Computed values

r²SCAN+rVV10 predicts that HgSnAs2 (I-42d) (face: (1 0 2)) has a relative area of the {102} form in the equilibrium morphology of 0.0 %.